Simulation summary

* thortveitite-type Mn2P2O7 [C2/m], Au substituting for Mn, 1 in 8: r2SCAN+rVV10 (remark: not the ground state) substitution energy 5.37 eV